First-principles data

LDA on r2SCAN+rVV10 geometries predicts that a ferroelectric o-phase (Pca21) Hf$_{0.5}$Zr$_{0.5}$O$_2$ (001) layer between two grounded Mo (110) contacts (8 cation planes thick, ordered alloy, bcc Mo strained to fit the film, single domain, polarization counted from cubic fluorite, with In in place of all the outermost cations and 1/2 O removed for each outermost cation at its top interface, polarized toward the top interface) (remark: not checked against measurements; an interface reacted) has an electron barrier shift ΔΦ$_e$ at the upper interface (nonstoichiometric minus stoichiometric) of 0.76 eV.
PBEsol on r2SCAN+rVV10 geometries gives a shorted capacitor of wurtzite Al0.67Sc0.33N (0001) between W(110) electrodes (8 cation planes thick, ordered alloy with zigzag chains of the rarer cation, bcc W strained to fit the film, abrupt single-domain model, with 2/3 N added for each outermost cation at its top interface, polarized away from the top interface) (remark: not checked against measurements; an electrode reconstructed) an electron barrier shift ΔΦ$_e$ at the upper interface (nonstoichiometric minus stoichiometric) of 0.83 eV.
LDA on r2SCAN+rVV10 geometries predicts that the short-circuited Ir/o-Hf$_{0.5}$Zr$_{0.5}$O$_2$/Ir heterostructure (polar Pca2_1 phase, all layers (111)-oriented) (6 cation planes thick, ordered alloy, fcc Ir strained to fit the film, abrupt single-domain model, polarization counted from cubic fluorite, with 1/2 H added for each outermost cation at its top interface, polarized toward the top interface) (remark: not checked against measurements) has an electron barrier shift ΔΦ$_e$ at the upper interface (nonstoichiometric minus stoichiometric) of -0.25 eV.
TASK on r2SCAN+rVV10 geometries predicts that a short-circuited Pt(111)/wurtzite AlN(0001)/Pt(111) capacitor (8 cation planes thick, fcc Pt strained to fit the film, abrupt single-domain model, with 1 N added for each outermost cation at its top interface, polarized away from the top interface) (remark: not checked against measurements; an electrode reconstructed; an electrode reconstructed in the reference capacitor) has an electron barrier shift ΔΦ$_e$ at the upper interface (nonstoichiometric minus stoichiometric) of 0.60 eV.
RPBE on r2SCAN+rVV10 geometries gives a shorted capacitor of polar (Pca21) Hf0.5Zr0.5O2 (001) between Ta-ended TaN(111) electrodes (8 cation planes thick, ordered alloy, rock-salt TaN strained to fit the film, abrupt single-domain model, polarization counted from cubic fluorite, with 1/2 H added for each outermost cation at its top interface, polarized away from the top interface) (remark: not checked against measurements; an electrode reconstructed in the reference capacitor) an electron barrier shift ΔΦ$_e$ at the upper interface (nonstoichiometric minus stoichiometric) of -0.10 eV.
LDA on r2SCAN+rVV10 geometries predicts that a ferroelectric o-phase (Pca21) Hf$_{0.5}$Zr$_{0.5}$O$_2$ (001) layer between two grounded W (110) contacts (8 cation planes thick, ordered alloy, bcc W strained to fit the film, abrupt single-domain model, polarization counted from cubic fluorite, with 1/2 O removed and 1/2 N added for each outermost cation at its top interface, polarized toward the top interface) (remark: not checked against measurements) has an electron barrier shift ΔΦ$_e$ at the upper interface (nonstoichiometric minus stoichiometric) of -0.69 eV.
RPBE on r2SCAN+rVV10 geometries gives a shorted capacitor of wurtzite AlN (0001) between Ru(0001) electrodes (8 cation planes thick, hcp Ru strained to fit the film, abrupt single-domain model, with 1 N added for each outermost cation at its top interface, polarized away from the top interface) (remark: not checked against measurements; sensitive to the k-mesh in the reference capacitor) an electron barrier shift ΔΦ$_e$ at the upper interface (nonstoichiometric minus stoichiometric) of 0.24 eV.
RPBE on r2SCAN+rVV10 geometries predicts that the TiN/o-Hf$_{0.5}$Zr$_{0.5}$O$_2$/TiN stack in short circuit ((001)-oriented Pca2_1 film, Ti-terminated (111) electrodes) (8 cation planes thick, ordered alloy, rock-salt TiN strained to fit the film, abrupt single-domain model, polarization counted from cubic fluorite, with 1 O removed for each outermost cation at its top interface, polarized away from the top interface) (remark: not checked against measurements; the film became distorted at an interface; the reference film became distorted at an interface) has an electron barrier shift ΔΦ$_e$ at the upper interface (nonstoichiometric minus stoichiometric) of 0.18 eV.
r2SCAN+rVV10 gives a shorted capacitor of polar (Pca21) ZrO2 (001) between W(110) electrodes (8 cation planes thick, bcc W strained to fit the film, abrupt single-domain model, polarization counted from cubic fluorite, with 1/2 O removed for each outermost cation at its top interface, polarized toward the top interface) (remark: not checked against measurements) an electron barrier shift ΔΦ$_e$ at the upper interface (nonstoichiometric minus stoichiometric) of -0.59 eV.
RPBE on r2SCAN+rVV10 geometries predicts that the TiN/o-HfO$_2$/TiN stack in short circuit ((001)-oriented Pca2_1 film, Ti-terminated (111) electrodes) (8 cation planes thick, rock-salt TiN strained to fit the film, abrupt single-domain model, polarization counted from cubic fluorite, with 1 O added for each outermost cation at its top interface, polarized toward the top interface) (remark: not checked against measurements) has an electron barrier shift ΔΦ$_e$ at the upper interface (nonstoichiometric minus stoichiometric) of -0.38 eV.
LDA on r2SCAN+rVV10 geometries predicts that a slab of hexagonal wurtzite Al$_{0.67}$Sc$_{0.33}$N(0001) in contact on both sides with the (0001) surface of short-circuited ruthenium electrodes (8 cation planes thick, ordered alloy with zigzag chains of the rarer cation, hcp Ru strained to fit the film, abrupt single-domain model, with 1/3 N added for each outermost cation at its top interface, polarized toward the top interface) (remark: not checked against measurements) has an electron barrier shift ΔΦ$_e$ at the upper interface (nonstoichiometric minus stoichiometric) of 0.14 eV.
RPBE on r2SCAN+rVV10 geometries predicts that a shorted capacitor of polar (Pca21) HfO2 (001) between W(110) electrodes (8 cation planes thick, bcc W strained to fit the film, abrupt single-domain model, polarization counted from cubic fluorite, with 1/2 O removed for each outermost cation at its top interface, polarized away from the top interface) (remark: not checked against measurements) has an electron barrier shift ΔΦ$_e$ at the upper interface (nonstoichiometric minus stoichiometric) of -0.02 eV.
LDA on r2SCAN+rVV10 geometries predicts that a (001)-oriented polar orthorhombic Hf$_{0.5}$Zr$_{0.5}$O$_2$ film (space group Pca2_1) between two short-circuited RuAl(110) electrodes (8 cation planes thick, ordered alloy, CsCl-type RuAl strained to fit the film, abrupt single-domain model, polarization counted from cubic fluorite, with 1/2 O added and 1/2 H added for each outermost cation at its top interface, polarized away from the top interface) (remark: not checked against measurements) has an electron barrier shift ΔΦ$_e$ at the upper interface (nonstoichiometric minus stoichiometric) of 0.00 eV.
r2SCAN+rVV10 predicts that the short-circuited Pt/o-Hf$_{0.5}$Zr$_{0.5}$O$_2$/Pt heterostructure (polar Pca2_1 phase, all layers (111)-oriented) (6 cation planes thick, ordered alloy, fcc Pt strained to fit the film, abrupt single-domain model, polarization counted from cubic fluorite, with 1/2 O removed for each outermost cation at its top interface, polarized toward the top interface) (remark: not checked against measurements; an electrode reconstructed; an electrode reconstructed in the reference capacitor) has an electron barrier shift ΔΦ$_e$ at the upper interface (nonstoichiometric minus stoichiometric) of -0.24 eV.